DFT results

According to DD-RSH-CAM, S_O in MgAl2O4 spinel has a nearest-neighbour S–O distance, charge state +4 of 1.62 Å, a S dopant offset from the lattice site at q = +4 of 1.70 Å, a nearest-neighbour S–O distance, charge state +2 of 1.72 Å, a S dopant offset from the lattice site at q = +2 of 0.64 Å, a nearest-neighbour S–Al distance, charge state 0 of 2.23 Å and a S dopant offset from the lattice site at q = 0 of 0.36 Å.